{"compound": "Rh₂Mg₃", "space_group": "P-3m1", "system": "on the lattice of Rh2In3", "method": "optPBE-vdW", "density of states within about 0.2 eV of the Fermi level [states/eV per atom]": 0.437}
{"compound": "BaZnGa₂In", "space_group": "I-4m2", "system": "on the lattice of BaZnGa2Al", "method": "TPSS", "density of states within about 0.2 eV of the Fermi level [states/eV per atom]": 0.279}
{"compound": "La₂Ir₃CuGa₄", "space_group": "P-4m2", "system": "+2% biaxial strain in the (110) plane, other dimensions held", "method": "r2SCAN meta-GGA", "density of states within about 0.2 eV of the Fermi level [states/eV per atom]": 0.687, "energy relative to the unstrained cell [meV/atom]": 12.17, "mean in-plane stress, positive in tension [GPa]": 4.937}
{"compound": "TiIrRhCd", "space_group": "F-43m", "method": "DFT-LDA", "density of states within about 0.2 eV of the Fermi level [states/eV per atom]": 0.258, "mean Fermi velocity [10⁵ m/s]": 3.692}
{"compound": "HfMnIr2Co2Ga2", "space_group": "P-4m2", "method": "DFT (PBEsol)", "density of states within about 0.2 eV of the Fermi level [states/eV per atom]": 0.235, "spin polarisation near the Fermi level [%]": 60.98, "largest spin moment on one atom [μB]": 3.054, "magnetocrystalline anisotropy (positive for an easy axis) [meV/atom]": -0.102, "magnetocrystalline anisotropy per volume (positive for an easy axis) [MJ/m³]": -1.211, "orbital moment of the most magnetic element [μB]": 0.055}
{"compound": "MgNi2Al", "space_group": "P4/mmm", "method": "DFT (PBEsol)", "density of states within about 0.2 eV of the Fermi level [states/eV per atom]": 0.515, "mean Fermi velocity [10⁵ m/s]": 4.845}
{"compound": "1T-SiTe₂", "method": "rev-vdW-DF2", "density of states within about 0.2 eV of the Fermi level [states/eV per atom]": 0.513, "mean Fermi velocity [10⁵ m/s]": 5.157}
{"compound": "CoPt₅", "space_group": "P4/mmm", "method": "BEEF-vdW", "density of states within about 0.2 eV of the Fermi level [states/eV per atom]": 1.445, "spin polarisation near the Fermi level [%]": -24.23, "largest spin moment on one atom [μB]": 2.040}
{"compound": "CuAg₂O", "space_group": "C2/m", "method": "DFT-LDA", "density of states within about 0.2 eV of the Fermi level [states/eV per atom]": 0.269}
{"compound": "NbFeBC", "space_group": "P4/nmm", "method": "MS2", "density of states within about 0.2 eV of the Fermi level [states/eV per atom]": 0.263, "spin polarisation near the Fermi level [%]": 17.41, "largest spin moment on one atom [μB]": 1.754}
{"compound": "VMn₂", "space_group": "I4/mmm", "method": "r2SCAN meta-GGA", "density of states within about 0.2 eV of the Fermi level [states/eV per atom]": 1.060, "mean Fermi velocity [10⁵ m/s]": 3.334}
{"compound": "NaInAs", "space_group": "C2/m", "system": "+1% biaxial strain in the (001) plane", "method": "HSE06 hybrid DFT", "density of states within about 0.2 eV of the Fermi level [states/eV per atom]": 0.021}
{"compound": "ZrPt₆Cu", "space_group": "P4/mmm", "system": "at 4 GPa", "method": "HSE06 hybrid DFT", "density of states within about 0.2 eV of the Fermi level [states/eV per atom]": 0.593}
{"compound": "Cr6GaGe", "space_group": "Pm-3", "system": "+2.4% biaxial strain in the (001) plane, other dimensions held", "method": "r²SCAN-L", "density of states within about 0.2 eV of the Fermi level [states/eV per atom]": 0.825}
{"compound": "Au₂Ag₆As", "space_group": "Immm", "method": "DFT (PBEsol)", "density of states within about 0.2 eV of the Fermi level [states/eV per atom]": 0.306, "shear modulus (Hill average) [GPa]": 28.90, "Young's modulus (Hill average) [GPa]": 80.55, "Poisson's ratio (Hill average)": 0.393, "longitudinal speed of sound in a polycrystal [km/s]": 3.672, "transverse speed of sound in a polycrystal [km/s]": 1.540}
{"compound": "RbTiBr₃", "space_group": "P6₃/mmc", "system": "-1.6% biaxial strain in the (11-20) plane", "method": "DFT (PBEsol)", "density of states within about 0.2 eV of the Fermi level [states/eV per atom]": 0.472, "largest spin moment on one atom [μB]": 1.014, "energy relative to the unstrained cell [meV/atom]": 2.149, "mean in-plane stress, positive in tension [GPa]": -0.716}
{"compound": "Mg₄LaGa₃", "space_group": "P4/mmm", "method": "MS1", "density of states within about 0.2 eV of the Fermi level [states/eV per atom]": 0.360}
{"compound": "Hf4N3", "space_group": "C2/m", "system": "-2% biaxial strain in the (001) plane", "method": "SG4", "density of states within about 0.2 eV of the Fermi level [states/eV per atom]": 0.319, "energy relative to the unstrained cell [meV/atom]": 15.02, "mean in-plane stress, positive in tension [GPa]": -9.575}
{"compound": "BaMgCu", "space_group": "P4/nmm", "system": "-1% biaxial strain in the (001) plane", "method": "DFT-LDA", "density of states within about 0.2 eV of the Fermi level [states/eV per atom]": 0.718}
{"compound": "Mn2OsSi", "space_group": "F-43m", "system": "on the lattice of Mn2FeSi", "method": "OFR2", "density of states within about 0.2 eV of the Fermi level [states/eV per atom]": 0.253, "mean Fermi velocity [10⁵ m/s]": 2.475, "spin polarisation near the Fermi level [%]": 49.81, "largest spin moment on one atom [μB]": 2.106}
{"compound": "La2PtCuAl4", "space_group": "Amm2", "method": "DFT (PBEsol)", "density of states within about 0.2 eV of the Fermi level [states/eV per atom]": 0.393, "shear modulus (Hill average) [GPa]": 42.58, "Young's modulus (Hill average) [GPa]": 109.3, "Poisson's ratio (Hill average)": 0.283, "longitudinal speed of sound in a polycrystal [km/s]": 4.629, "transverse speed of sound in a polycrystal [km/s]": 2.544}
{"compound": "Ta₄Cr₂C₃", "space_group": "P3m1", "method": "HISS+SOC", "density of states within about 0.2 eV of the Fermi level [states/eV per atom]": 0.282}
{"compound": "NiCuPTe₂", "space_group": "Cmc2₁", "system": "on the lattice of PtCuPTe2", "method": "r2SCAN meta-GGA", "density of states within about 0.2 eV of the Fermi level [states/eV per atom]": 0.468}
{"compound": "BaAg₂ZnSi", "space_group": "Imm2", "method": "r2SCAN meta-GGA", "density of states within about 0.2 eV of the Fermi level [states/eV per atom]": 0.303}